DFT results

Task: estimate the GGA-PBEsol result for the (010) face of orthorhombic WMo in Cmmm, #65 (6.7 Å thick film).
Answer: work function Φ 4.60 eV

Task: estimate the DFT-LDA result for a 2D form of monoclinic HfZrSe2Te2 in P2/m, #10 (1-layer) (remark: doubtful).
Answer: work function Φ 5.11 eV